- monoclinic HfO2 (P21/c), vacancy of O, in its lowest form at each charge: HSE06 hybrid DFT (remark: not checked against measurements) (+1/+2) thermodynamic transition level above the valence band edge 3.65 eV, shift per unit pressure of the (+2/+1) defect level measured from the valence band edge, E<sub>T</sub> − E<sub>V</sub> -13 meV/GPa, rate of change with pressure of E<sub>C</sub> − E<sub>T</sub> for the (+2/+1) level 13 meV/GPa
- fluorite calcium fluoride, Ti<sub>Ca</sub> center: HSE06 hybrid DFT (remark: less sure for a partly filled d or f shell; the host's gap may be too narrow; this method missed its lab check) (+1/+2) thermodynamic transition level above the valence band edge 3.78 eV, (+1/+2) thermodynamic transition level below the conduction band edge 5.66 eV, (0/+1) thermodynamic transition level above the valence band edge 5.95 eV, donor ionization energy (0/+1) 3.49 eV
- an adatom of Sn on free-standing monolayer 2H-MoTe2: rev-vdW-DF2 (remark: such values missed their lab check) (+1/+2) thermodynamic transition level above the valence band edge -0.20 eV, (+1/+2) thermodynamic transition level below the conduction band edge 1.31 eV, Fermi-level position of the +2/+1 charge-state transition, with the vacuum level as zero -5.28 eV, (0/+1) thermodynamic transition level above the valence band edge 0.44 eV, donor ionization energy (0/+1) 0.67 eV, Fermi-level position of the +1/0 charge-state transition, with the vacuum level as zero -4.64 eV
- c-silicon, Ta<sub>Si</sub> center: DD-RSH-CAM (remark: spin-orbit coupling matters here, and is left out; less sure for a partly filled d or f shell) (0/+1) thermodynamic transition level above the valence band edge 0.35 eV, donor ionization energy (0/+1) 0.74 eV, acceptor ionization energy (−1/0) 0.78 eV, (−1/0) thermodynamic transition level below the conduction band edge 0.30 eV [measured: Si (Fd-3m): defect level above the valence band 0.58 eV (for Ta, donor), defect level below the conduction band 0.43 eV (for Ta, donor), defect level below the conduction band 0.22 eV (for Ta, acceptor)]
- 2H-molybdenum diselenide (P6<sub>3</sub>/mmc), As<sub>i</sub> center: r²SCAN+rVV10 with HSE06 band edges (remark: a lower state may be missing; a charge may not be stable) (+2/+3) thermodynamic transition level above the valence band edge 0.09 eV, (+2/+3) thermodynamic transition level below the conduction band edge 1.31 eV
- nitrogen substituting for oxygen in amorphous InGaZnO<sub>4</sub>, O site with d(O–Ga) = 1.82 Å, d(O–Zn) = 2.01 Å, d(O–In) = 2.11 Å in the defect-free cell: r2SCAN meta-GGA (remark: a learned potential made the glass; not checked against measurements, and a related check on crystals missed; one site in one model) (−1/+1) thermodynamic transition level above the valence band edge 0.47 eV
- rutile (titania), Ag<sub>Ti</sub> center, net spin moment: 0 μB for charge +1, 1 μB for charge 0: HISS (remark: the same atoms are lower as another defect; depends on the cell's size; this method missed its lab check) (0/+1) thermodynamic transition level above the valence band edge 0.95 eV, donor ionization energy (0/+1) 3.20 eV
- 4H-silicon carbide, Cu<sub>i</sub> center: HSE06 + a hydrogenic model with r²SCAN's band mass (remark: a lower state may be missing; less sure for a partly filled d or f shell; the host's gap may be too narrow; this method missed its lab check) (0/+1) thermodynamic transition level above the valence band edge 3.09 eV, donor ionization energy (0/+1) 0.05 eV
- Cu interstitial in a-La<sub>2</sub>Hf<sub>2</sub>O<sub>7</sub>, most stable site in each amorphous cell, cell-averaged: DD-PBE0 on r²SCAN geometries (remark: not checked against measurements; a learned potential made the glass) (+1/+2) thermodynamic transition level above the valence band edge 2.21 eV, (−1/+1) thermodynamic transition level above the valence band edge 4.13 eV
- a vacancy of S in free-standing monolayer 1T-SnS2: HSE06 hybrid DFT (remark: such values missed their lab check) acceptor ionization energy (−1/0) 2.64 eV, (−1/0) thermodynamic transition level below the conduction band edge -0.11 eV, Fermi-level position of the 0/-1 charge-state transition, with the vacuum level as zero -4.81 eV, (−2/−1) thermodynamic transition level above the valence band edge 2.99 eV, (−2/−1) thermodynamic transition level below the conduction band edge -0.47 eV, Fermi-level position of the -1/-2 charge-state transition, with the vacuum level as zero -4.45 eV
- O interstitial in amorphous In-Ga-Zn-O (In:Ga:Zn = 1:2:1), settles as a peroxide anion when the defect charge is 0, O coordination 1.97 Å (Ga) and 2.06 Å (Zn), partner O coordination 2.15 and 2.16 Å (both In): HSE06 hybrid DFT (remark: a learned potential made the glass; not checked against measurements, and a related check on crystals missed; one site in one model) (−2/0) thermodynamic transition level above the valence band edge 1.93 eV
- N on O's site in amorphous In-Ga-Zn oxide (In:Ga:Zn = 2:3:1), at an O site originally bonded to Ga at 1.83 Å, In at 2.01 Å, In at 2.33 Å: HSE06 hybrid DFT (remark: a learned potential made the glass; not checked against measurements, and a related check on crystals missed; one site in one model) (−1/+1) thermodynamic transition level above the valence band edge 1.69 eV
- a vacancy of Se beside a vacancy of Se in the same plane in free-standing monolayer 1T-SnSe2: HSE06 hybrid DFT (remark: a shallow level, mostly set by the cell's size; depends on the cell's size; such values missed their lab check) (+1/+2) thermodynamic transition level above the valence band edge 0.68 eV, (+1/+2) thermodynamic transition level below the conduction band edge 0.84 eV, Fermi-level position of the +2/+1 charge-state transition, with the vacuum level as zero -5.90 eV
- Mo interstitial inside the layer of free-standing monolayer 2H-WSe<sub>2</sub>: r²SCAN+rVV10 with spin–orbit coupling (remark: such values missed their lab check) (+1/+2) thermodynamic transition level above the valence band edge -0.61 eV, (+1/+2) thermodynamic transition level below the conduction band edge 2.03 eV, Fermi-level position of the +2/+1 charge-state transition, with the vacuum level as zero -5.70 eV
- monoclinic gallium(III) oxide, Va<sub>O</sub> center, ground-state structure at each charge state q: HSE06 hybrid DFT (remark: its two charges lie on unlike sites or axes; not checked against measurements) (0/+2) thermodynamic transition level above the valence band edge 2.77 eV, shift per unit pressure of the (+2/0) defect level measured from the valence band edge, E<sub>T</sub> − E<sub>V</sub> -24 meV/GPa, rate of change with pressure of E<sub>C</sub> − E<sub>T</sub> for the (+2/0) level 70 meV/GPa
- Ge_S point defect in suspended monolayer 2H-MoS<sub>2</sub>: r²SCAN+rVV10 (remark: such values missed their lab check) (0/+1) thermodynamic transition level above the valence band edge -0.04 eV, donor ionization energy (0/+1) 1.80 eV, Fermi-level position of the +1/0 charge-state transition, with the vacuum level as zero -6.20 eV, acceptor ionization energy (−1/0) 1.05 eV, (−1/0) thermodynamic transition level below the conduction band edge 0.72 eV, Fermi-level position of the 0/-1 charge-state transition, with the vacuum level as zero -5.11 eV
- ordered Ga<sub>0.125</sub>Al<sub>0.875</sub>N (Cm), Be<sub>Al</sub> center, ordered compound, not a random alloy, Wyckoff site 4b, 4 × N at d<sub>avg</sub> = 1.89 Å: DD-RSH-CAM (remark: this method missed its lab check) acceptor ionization energy (−1/0) 1.66 eV, (−1/0) thermodynamic transition level below the conduction band edge 4.32 eV
- MgO (Fm-3m), Nb on Mg's site, in its lowest form at each charge: HSE06 hybrid DFT (remark: not checked against measurements) (+1/+2) thermodynamic transition level above the valence band edge 3.64 eV, shift per unit pressure of the (+2/+1) defect level measured from the valence band edge, E<sub>T</sub> − E<sub>V</sub> -9 meV/GPa, rate of change with pressure of E<sub>C</sub> − E<sub>T</sub> for the (+2/+1) level 73 meV/GPa
- Co_i in CDO (SiCOH), CH3/Si = 2/3, most stable site in each amorphous cell, cell-averaged: HSE06 on r²SCAN geometries (remark: not checked against measurements; the glass is a bond-switching model) (+1/+2) thermodynamic transition level above the valence band edge 2.33 eV, (0/+1) thermodynamic transition level above the valence band edge 4.49 eV, acceptor ionization energy (−1/0) 5.60 eV
- substrate-free 1L-GaS with one adsorbed Al atom: r²SCAN+rVV10 (remark: such values missed their lab check) acceptor ionization energy (−1/0) 2.27 eV, (−1/0) thermodynamic transition level below the conduction band edge 0.53 eV, Fermi-level position of the 0/-1 charge-state transition, with the vacuum level as zero -4.22 eV
- ordered Sc<sub>0.125</sub>Al<sub>0.875</sub>N (Cm), Ti<sub>Al</sub> center, ordered-alloy cell, site 2a, N coordination number 4, mean interatomic distance to these N atoms 1.91 Å: HSE06 hybrid DFT (remark: less sure for a partly filled d or f shell; the host's gap may be too narrow; this method missed its lab check) (0/+1) thermodynamic transition level above the valence band edge 3.48 eV, donor ionization energy (0/+1) 1.90 eV, acceptor ionization energy (−1/0) 4.73 eV, (−1/0) thermodynamic transition level below the conduction band edge 0.65 eV
- hexagonal lanthana (P-3m1), Mn<sub>La</sub> center, total magnetization (μB): 3 for q = +1, 4 for q = 0, metastable minimum for q = 0: HISS (remark: one charge is never the lowest (negative U); this method missed its lab check) (0/+1) thermodynamic transition level above the valence band edge 1.83 eV, donor ionization energy (0/+1) 4.06 eV
- N on O's site in free-standing monolayer BiOCl: rev-vdW-DF2 (remark: one charge is never the lowest in HSE06 (negative U); such values missed their lab check) acceptor ionization energy (−1/0) 0.37 eV, (−1/0) thermodynamic transition level below the conduction band edge 2.38 eV, Fermi-level position of the 0/-1 charge-state transition, with the vacuum level as zero -7.29 eV
- α-Si3N4 (P31c), Br on N's site, on the 6c site with 3 Si neighbours at a mean 1.73 Å: G₀W₀@r²SCAN + r²SCAN relaxation energies (remark: the host's gap may be too narrow; not converged with the cell's size; not checked against measurements) (0/+2) thermodynamic transition level above the valence band edge 3.26 eV, acceptor ionization energy (−1/0) 4.01 eV, (−2/−1) thermodynamic transition level above the valence band edge 4.14 eV